{"compound": "Zr4InC2S", "space_group": "P-6m2, No. 187", "system": "neutral S antisite on the C site (S(C)), periodic cell with 32 atoms", "method": "r2SCAN meta-GGA", "mean outward shift of the defect site's first shell of neighbours [Å]": 0.142, "largest shift of a host atom [Å]": 0.153}
{"compound": "Mn2Au3", "space_group": "Fmmm, No. 69", "system": "neutral Mn antisite on the Au site (Mn(Au)) (14-fold site), periodic cell with 30 atoms", "method": "DFT (PBEsol)", "mean outward shift of the defect site's first shell of neighbours [Å]": -0.026, "largest shift of a host atom [Å]": 0.127}
{"compound": "U3Au3Sn4", "space_group": "I-43d", "system": "neutral Sn vacancy, 40-atom cell", "method": "DFT (PBEsol)", "remark": "not the ground state", "mean outward shift of the defect site's first shell of neighbours [Å]": -0.144, "largest shift of a host atom [Å]": 0.145}
{"compound": "MgY2Sc", "space_group": "P4mm, No. 99", "system": "neutral Mg antisite on the Sc site (Mg(Sc)), periodic cell with 32 atoms", "method": "r2SCAN meta-GGA", "mean outward shift of the defect site's first shell of neighbours [Å]": -0.004, "largest shift of a host atom [Å]": 0.082}
{"compound": "VNi14Ge", "space_group": "P4/mmm, No. 123", "system": "neutral missing Ni atom (Va(Ni)) (site 1 of 5), periodic cell with 32 atoms", "method": "r2SCAN meta-GGA", "remark": "doubtful", "mean outward shift of the defect site's first shell of neighbours [Å]": -0.035, "largest shift of a host atom [Å]": 0.046}
{"compound": "ordered PdIn0.75Al0.25", "space_group": "R3, No. 146", "system": "neutral Pd antisite on the Al site (Pd(Al)), periodic cell with 32 atoms", "method": "r2SCAN meta-GGA", "mean outward shift of the defect site's first shell of neighbours [Å]": 0.044, "largest shift of a host atom [Å]": 0.238}
{"compound": "Au2AgInSb", "space_group": "P3m1", "system": "neutral Sb-on-In antisite, 30-atom cell", "method": "r2SCAN meta-GGA", "mean outward shift of the defect site's first shell of neighbours [Å]": 0.011, "largest shift of a host atom [Å]": 0.081}
{"compound": "Sr2TlSbO6", "space_group": "R-3, No. 148", "system": "neutral missing O atom (v(O)), periodic cell with 30 atoms", "method": "r2SCAN meta-GGA", "mean outward shift of the defect site's first shell of neighbours [Å]": -0.159, "largest shift of a host atom [Å]": 0.617}
{"compound": "MgMo4Ir5", "space_group": "P4/mmm, No. 123", "system": "neutral missing Mg atom (v(Mg)), periodic cell with 40 atoms", "method": "r2SCAN meta-GGA", "mean outward shift of the defect site's first shell of neighbours [Å]": -0.022, "largest shift of a host atom [Å]": 0.094}
{"compound": "Nb3VRu4", "space_group": "P4/mmm", "system": "neutral V vacancy, 32-atom cell", "method": "r2SCAN meta-GGA", "mean outward shift of the defect site's first shell of neighbours [Å]": -0.007, "largest shift of a host atom [Å]": 0.324}
{"compound": "Mg3Rh3Bi", "space_group": "R-3m, No. 166", "system": "neutral missing Bi atom (v(Bi)), periodic cell with 28 atoms", "method": "r2SCAN meta-GGA", "mean outward shift of the defect site's first shell of neighbours [Å]": 0.037, "largest shift of a host atom [Å]": 0.190}
{"compound": "Zr2TaRh", "space_group": "P4/mmm, No. 123", "system": "neutral Zr antisite on the Ta site (Zr(Ta)), periodic cell with 32 atoms", "method": "r2SCAN meta-GGA", "mean outward shift of the defect site's first shell of neighbours [Å]": 0.021, "largest shift of a host atom [Å]": 0.051}
{"compound": "Ta2Se3Te", "space_group": "P-6m2", "system": "neutral Se vacancy (site 2 of 3), 36-atom cell", "method": "r2SCAN+D3(BJ)", "mean outward shift of the defect site's first shell of neighbours [Å]": 0.444, "largest shift of a host atom [Å]": 1.580}
{"compound": "NbNiSn", "space_group": "P63/mmc", "system": "neutral Sn-on-Nb antisite, 36-atom cell", "method": "r2SCAN meta-GGA", "mean outward shift of the defect site's first shell of neighbours [Å]": 0.035, "largest shift of a host atom [Å]": 0.194}
{"compound": "WSn3S4Se4", "space_group": "Cm, No. 8", "system": "neutral missing Se atom (v(Se)) (site 3 of 3), periodic cell with 24 atoms", "method": "r2SCAN meta-GGA", "mean outward shift of the defect site's first shell of neighbours [Å]": 0.277, "largest shift of a host atom [Å]": 0.309}
{"compound": "CsVS2O8", "space_group": "P-3", "system": "neutral S vacancy, 36-atom cell", "method": "DFT (PBEsol)", "mean outward shift of the defect site's first shell of neighbours [Å]": 0.347, "largest shift of a host atom [Å]": 0.657}
{"compound": "Pb4SnSe5", "space_group": "C2/m, No. 12", "system": "neutral missing Se atom (v(Se)) (site 2 of 3), periodic cell with 30 atoms", "method": "r2SCAN meta-GGA", "mean outward shift of the defect site's first shell of neighbours [Å]": -0.105, "largest shift of a host atom [Å]": 0.116}
{"compound": "HfTiSe3Te", "space_group": "P21/m", "system": "neutral Te-on-Hf antisite, 24-atom cell", "method": "r2SCAN+D3(BJ)", "mean outward shift of the defect site's first shell of neighbours [Å]": 0.081, "largest shift of a host atom [Å]": 0.142}
{"compound": "Pd3Au7", "space_group": "C2/m, No. 12", "system": "neutral missing Pd atom (v(Pd)) (next to 12 Au), periodic cell with 30 atoms", "method": "r2SCAN meta-GGA", "mean outward shift of the defect site's first shell of neighbours [Å]": -0.032, "largest shift of a host atom [Å]": 0.045}
{"compound": "ZrCuSn", "space_group": "P6_3mc, No. 186", "system": "neutral missing Zr atom (v(Zr)), periodic cell with 36 atoms", "method": "r2SCAN meta-GGA", "mean outward shift of the defect site's first shell of neighbours [Å]": -0.021, "largest shift of a host atom [Å]": 0.170}
{"compound": "Sb2S2Se", "space_group": "C2/m, No. 12", "system": "neutral missing Se atom (v(Se)), periodic cell with 30 atoms", "method": "rVV10", "mean outward shift of the defect site's first shell of neighbours [Å]": -0.388, "largest shift of a host atom [Å]": 0.389}
{"compound": "V2Ir9Cu", "space_group": "P4/mmm, No. 123", "system": "neutral missing Ir atom (Va(Ir)) (site 3 of 4), periodic cell with 48 atoms", "method": "r2SCAN meta-GGA", "mean outward shift of the defect site's first shell of neighbours [Å]": -0.044, "largest shift of a host atom [Å]": 0.064}
{"compound": "CaCrP2O7", "space_group": "P-1, No. 2", "system": "neutral Ca antisite on the Cr site (Ca(Cr)), periodic cell with 44 atoms", "method": "r2SCAN meta-GGA", "remark": "not the ground state", "mean outward shift of the defect site's first shell of neighbours [Å]": 0.210, "largest shift of a host atom [Å]": 0.337}
{"compound": "InGa3P3As", "space_group": "Amm2", "system": "neutral P-on-In antisite, 32-atom cell", "method": "r2SCAN meta-GGA", "mean outward shift of the defect site's first shell of neighbours [Å]": -0.081, "largest shift of a host atom [Å]": 0.176}